Simulation summary

Compound; Symmetry; System; Theory; Remark; Result
Rb2MnI4; I4/mmm; -2.25% biaxial strain in the (001) plane; MACE-MPA-0 (machine-learned potential); -; "frequency of the highest optical mode at Γ in the computed cell 163.4 cm⁻¹; strain-induced change in total energy 4.543 meV per atom; half-trace of the in-plane stress tensor (compression negative) -0.719 GPa"
W₂O₂I₇Br; P1; -; r2SCAN+rVV10; -; "frequency of the highest optical mode at Γ in the computed cell 815.7 cm⁻¹; ΔE_mix vs. I4 WOBr₄ and I4 WOI₄ 1.389 meV per atom"
ordered Si₀.₇₅Ge₀.₂₅O₂; P1; -; rigid-ion Morse (force field); doubtful; frequency of the highest optical mode at Γ in the computed cell 1072 cm⁻¹
GaScAl2N4; Cm; -; HSE06 hybrid DFT; -; "frequency of the highest optical mode at Γ in the computed cell 745.2 cm⁻¹; ΔE_mix vs. C2/m GaAl₃N₄ and C2/m GaSc₃N₄ 50.66 meV per atom"
potassium sodium copper selenide (KNaCu₂Se₂); P3̄m1; -; DFT (PBEsol); -; frequency of the highest optical mode at Γ in the computed cell 225.4 cm⁻¹
magnesium cadmium telluride (MgCd₂Te₃); Pm; -; MACE-MPA-0 (machine-learned potential); -; "frequency of the highest optical mode at Γ in the computed cell 232.9 cm⁻¹; ΔE_mix vs. R3m MgTe and R3m CdTe 5.190 meV per atom"
In2Al4AsPSb4; Cm; -; r2SCAN meta-GGA; -; "frequency of the highest optical mode at Γ in the computed cell 341.7 cm⁻¹; ΔE_mix vs. P3m1 InAl₂PSb₂ and P3m1 InAl₂AsSb₂ -0.324 meV per atom"
tantalum oxide (Ta₂O₅); Pmmn; +2% [001] uniaxial strain; r2SCAN meta-GGA; -; "frequency of the highest optical mode at Γ in the computed cell 1002 cm⁻¹; strain-induced change in total energy 4.954 meV per atom; uniaxial stress (tension positive) 5.344 GPa"
tungsten aluminum carbide (W₈AlC₃); P422; -; MACE-MPA-0 (machine-learned potential); -; frequency of the highest optical mode at Γ in the computed cell 414.1 cm⁻¹
K₂TiF₄Cl₂; C2/m; -; r2SCAN meta-GGA; -; frequency of the highest optical mode at Γ in the computed cell 600.7 cm⁻¹
Ba₃BPO₃; P6₃/mmc; -; DFT (PBEsol); -; frequency of the highest optical mode at Γ in the computed cell 1190 cm⁻¹
magnesium tin oxide (Mg₂Sn₃O₈); C2/m; -; DFT (PBEsol); -; frequency of the highest optical mode at Γ in the computed cell 661.7 cm⁻¹
TiAsSe; C2/m; -; PET-MAD-S 1.6 (machine-learned potential); -; frequency of the highest optical mode at Γ in the computed cell 310.2 cm⁻¹
Ge₂PtSe₂S₄; Cm; -; rVV10; -; "frequency of the highest optical mode at Γ in the computed cell 323.3 cm⁻¹; ΔE_mix vs. C2/m Ge₂PtS₆ and C2/m Ge₂PtSe₆ 13.32 meV per atom; directional harmonic mean hole mass ⟨1/m_h*⟩⁻¹ 0.565 m₀"
zinc mercury telluride (ZnHg₅Te₆); I222; -; PET-OMat-S (machine-learned potential); -; frequency of the highest optical mode at Γ in the computed cell 162.8 cm⁻¹
Ba₂CdC₃N₆; C2/m; -; PET-OMAD-S (machine-learned potential); -; frequency of the highest optical mode at Γ in the computed cell 1995 cm⁻¹
zirconium platinum sulfide (ZrPtS₄); C2/m; -; rVV10; -; frequency of the highest optical mode at Γ in the computed cell 329.2 cm⁻¹
AgNS₃; R3m; -; r2SCAN meta-GGA; -; frequency of the highest optical mode at Γ in the computed cell 847.9 cm⁻¹
Cu₂ZnSnS₂TeSe; Cm; -; r2SCAN meta-GGA; -; "frequency of the highest optical mode at Γ in the computed cell 302.2 cm⁻¹; ΔE_mix vs. Fmm2 Cu₂ZnSnS₂Se₂ and Fmm2 Cu₂ZnSnS₂Te₂ 2.066 meV per atom"
ordered Zn₀.₇₅Cd₀.₂₅S; P6₃mc; -; DFT (PBEsol); -; "frequency of the highest optical mode at Γ in the computed cell 331.2 cm⁻¹; ΔE_mix vs. P63mc CdS and P63mc ZnS 9.485 meV per atom"
lanthanum yttrium molybdenum oxide (La₅YMo₂O₁₂); P1; -; DFT (PBEsol); not the ground state; "frequency of the highest optical mode at Γ in the computed cell 556.2 cm⁻¹; ΔE_mix vs. R3̄ Y₃MoO₆ and R3̄ La₃MoO₆ 5.109 meV per atom"
Sr2TiSnO6; I4/m; -; r2SCAN meta-GGA; -; frequency of the highest optical mode at Γ in the computed cell 806.1 cm⁻¹
niobium oxide (Nb₂O₅); Pmmn; -; rVV10; -; frequency of the highest optical mode at Γ in the computed cell 939.9 cm⁻¹
barium iron ruthenium oxide (BaFeRuO₆); P312; -; r2SCAN meta-GGA; -; "frequency of the highest optical mode at Γ in the computed cell 683.6 cm⁻¹; largest single-site spin moment (m_max) 2.498 μB; ΔE_mix vs. P3̄1m BaRu₂O₆ and P3̄1m BaFe₂O₆ -3.600 meV per atom"
Ba-Pd-Ag compound Ba₂Pd₂Ag; C2/m; -; PET-OMAD-S (machine-learned potential); -; frequency of the highest optical mode at Γ in the computed cell 150.5 cm⁻¹
indium iron fluoride (InFeF₆); P1̄; -1.5% uniaxial deformation along [112̄0], cell otherwise fixed; DFT (PBEsol); -; "frequency of the highest optical mode at Γ in the computed cell 592.2 cm⁻¹; largest single-site spin moment (m_max) 4.037 μB; strain-induced change in total energy 0.449 meV per atom; uniaxial stress (tension positive) -0.708 GPa"
zirconium tin oxide (ZrSn₃O₈); Cm; -; HSE06 hybrid DFT; -; "frequency of the highest optical mode at Γ in the computed cell 883.8 cm⁻¹; ΔE_mix vs. C2/m SnO₂ and C2/m ZrO₂ -1.765 meV per atom"
Nb-Ni-Ga compound NbNi₄Ga; P1̄; -; DFT (PBEsol); -; frequency of the highest optical mode at Γ in the computed cell 305.9 cm⁻¹
HfSc3Co2; Fmm2; -; CHGNet 0.3.0 (machine-learned potential); -; "frequency of the highest optical mode at Γ in the computed cell 173.3 cm⁻¹; ΔE_mix vs. I4/mcm Sc₂Co and I4/mcm Hf₂Co 12.30 meV per atom"
Cu₂ZnGeTe₃S; Cm; -; r2SCAN meta-GGA; -; "frequency of the highest optical mode at Γ in the computed cell 301.2 cm⁻¹; ΔE_mix vs. I4̄2m Cu₂ZnGeTe₄ and I4̄2m Cu₂ZnGeS₄ 28.11 meV per atom"
MgZn₂STe₂; Imm2; -; DFT (PBEsol); -; frequency of the highest optical mode at Γ in the computed cell 328.7 cm⁻¹
LiCuGa₂SeS₃; Cm; -; r2SCAN meta-GGA; -; "frequency of the highest optical mode at Γ in the computed cell 420.5 cm⁻¹; ΔE_mix vs. I4̄2m LiCuGa₂Se₄ and I4̄2m LiCuGa₂S₄ 3.720 meV per atom"